According to DFT-r2SCAN, Ba3CaRhO6 [R-3c] has an effective density of valence states at 300 K of 2.4e+20 per cm³, a distance to the next valence band of its spin of 0.02 eV and a distance to the valence top of the other spin of 0.16 eV. At the r²SCAN+U level, Li3Cr2(PO4)2F2 [P-1] shows an effective density of valence states at 300 K of 4.8e+20 per cm³ and a distance to the next valence band of its spin of 0.87 eV. According to r²SCAN+U, Ba2MnV2O8(OH) [P21/m] has an effective density of valence states at 300 K of 2.2e+20 per cm³, a distance to the next valence band of its spin of 0.42 eV and a distance to the valence top of the other spin of 1.03 eV. According to r²SCAN+rVV10, Rb4La3UTe8 [R-3m] has an effective density of valence states at 300 K of 4.9e+20 per cm³, a distance to the next valence band of its spin of 0.00 eV and a distance to the valence top of the other spin of 1.37 eV. At the r²SCAN+U level, CaMnFeF6 [P42nm] shows an effective density of valence states at 300 K of 7.2e+20 per cm³, a distance to the next valence band of its spin of 0.00 eV and a distance to the valence top of the other spin of 2.05 eV. At the r²SCAN+U level, CuFeCm2O6 [P21/c] shows an effective density of valence states at 300 K of 2.7e+20 per cm³, a distance to the next valence band of its spin of 0.00 eV and a distance to the valence top of the other spin of 0.13 eV. According to r²SCAN+U+rVV10, MnF5 [Pbcm] has an effective density of valence states at 300 K of 1.2e+20 per cm³, a distance to the next valence band of its spin of 0.00 eV and a distance to the valence top of the other spin of 0.57 eV. According to r²SCAN+U, Na3TiV3O8 [C2/m] has an effective density of valence states at 300 K of 9.2e+19 per cm³, a distance to the next valence band of its spin of 0.17 eV and a distance to the valence top of the other spin of 0.13 eV. At the r²SCAN+U+rVV10 level, Na2PbVBr6 [R3] shows an effective density of valence states at 300 K of 4.5e+20 per cm³, a distance to the next valence band of its spin of 0.03 eV and a distance to the valence top of the other spin of 1.16 eV. At the r²SCAN+U level, PbZnCoF6 [P-31c] shows an effective density of valence states at 300 K of 1.9e+20 per cm³, a distance to the next valence band of its spin of 0.01 eV and a distance to the valence top of the other spin of 0.52 eV. According to r²SCAN+rVV10, KGdSiTe4 [P21] has an effective density of valence states at 300 K of 6.5e+19 per cm³, a distance to the next valence band of its spin of 0.01 eV and a distance to the valence top of the other spin of 0.02 eV. At the r²SCAN+rVV10 level, K2Sc2PaS6 [C2/m] shows an effective density of valence states at 300 K of 6.6e+20 per cm³, a distance to the next valence band of its spin of 2.31 eV and a distance to the valence top of the other spin of 2.23 eV. At the r²SCAN+rVV10 level, C12H14CuN4O4 [P21] shows an effective density of valence states at 300 K of 7.4e+20 per cm³, a distance to the next valence band of its spin of 0.00 eV and a distance to the valence top of the other spin of 0.59 eV. According to r²SCAN+U, Co3Fe(PO4)4 [Pm] has an effective density of valence states at 300 K of 6.5e+20 per cm³, a distance to the next valence band of its spin of 0.00 eV and a distance to the valence top of the other spin of 0.03 eV. At the r²SCAN+U level, Ac2MgCrO6 [P21/c] shows an effective density of valence states at 300 K of 4.7e+20 per cm³, a distance to the next valence band of its spin of 0.00 eV and a distance to the valence top of the other spin of 0.66 eV. At the r²SCAN+U level, BiMn2InO6 [R3] shows an effective density of valence states at 300 K of 6.1e+19 per cm³, a distance to the next valence band of its spin of 0.17 eV and a distance to the valence top of the other spin of 0.94 eV.